* Mg3MnCo4Ni (Imma): r2SCAN meta-GGA magnetic moment 1.11 μB/atom